First-principles data

cubic Ru2MnNb in Fm-3m, no. 225 | r2SCAN (remark: the magnetic order is undecided) | magnetization M 0.0 Bohr magnetons per atom